an O dangling bond (backed by one Hf) near the interface of amorphous HfO2 on monolayer MoS2, 2.0 Å into the amorphous HfO2 from interface 1 by TASK (remark: one site in one model; a metastable level in HSE06; the same calculation in HSE06 missed its lab check) => Et − EV (+1/0, ML MoS2) 0.27 eV, Et − EV (0/-1, ML MoS2) 0.49 eV